glassy Si0.75Al0.14Zn0.11O1.82 by r²SCAN+rVV10 (remark: a learned potential made the glass) -> density (d) 2.544 g cm⁻³, Young's modulus 76.3 GPa, average number of nearest neighbors per cation 4.02, average bond length d_avg 1.680 Å, E_form -2.86 eV atom⁻¹
glassy AlSiOxNy (Al:Si = 51:49, O:N = 89:11) by a learned potential -> mass per unit volume 2.634 g cm⁻³, number density 78.50 atoms/nm³, coordination number averaged over all cations 4.166
glassy Hf0.65Si0.19Sr0.16O1.84 by r²SCAN+rVV10 (remark: a learned potential made the glass) -> density (d) 7.242 g cm⁻³, Young's modulus 112 GPa, average number of nearest neighbors per cation 6.08, average bond length d_avg 2.151 Å, E_form -3.54 eV atom⁻¹
glassy AlZrSiOxNy (Al:Zr:Si = 76:15:9, O:N = 94:6) by r²SCAN+rVV10 (remark: a learned potential made the glass) -> density (d) 3.520 g cm⁻³, Young's modulus 149 GPa, average number of nearest neighbors per cation 4.76, average bond length d_avg 1.865 Å, E_form -3.13 eV atom⁻¹
amorphous Ge25As17Se44Te14 by r²SCAN+rVV10 (remark: a learned potential made the glass) -> density (d) 4.562 g cm⁻³, Young's modulus 18.9 GPa, ⟨CN⟩ 2.65, average bond length d_avg 2.458 Å, E_form -0.0925 eV atom⁻¹
amorphous In56Al24Zn20 oxide by r²SCAN+rVV10 (remark: a learned potential made the glass) -> density (d) 5.914 g cm⁻³, Young's modulus 117 GPa, average number of nearest neighbors per cation 5.10, average bond length d_avg 2.056 Å, E_form -2.11 eV atom⁻¹
glassy Zr0.5Ta0.31Ti0.09N0.1 by DFT (r2SCAN) (remark: a learned potential made the glass) -> density (d) 9.160 g cm⁻³, ⟨CN⟩ 11.9, average bond length d_avg 3.025 Å, E_form -0.183 eV atom⁻¹
glassy Ge0.49Te0.24Se0.27 by r²SCAN+rVV10 (remark: a learned potential made the glass) -> density (d) 5.172 g cm⁻³, Young's modulus 28.6 GPa, ⟨CN⟩ 2.99, average bond length d_avg 2.607 Å, E_form -0.0314 eV atom⁻¹